Crystal	Space group	Functional	Result
ordered K0.25Na0.25Li0.5BeP	No. 12	HSE	largest normal-mode wavenumber at the simulation cell's Brillouin-zone center 685.4 1/cm; energy of mixing ΔE_mix (reference states: NaLiBe2P2 and KLiBe2P2, both in space group P-3m1) 12.06 meV/atom
Mg2AgAu4	I4/mmm	GGA-PBEsol	bulk modulus 109 GPa
chalcopyrite zinc tin phosphide	-	PET-OMat-S (machine-learned potential)	volume 23.2 Å^3/atom
ordered Mg0.5Zn1.5Ag	No. 191	mBEEF	volume 17.2 Å^3/atom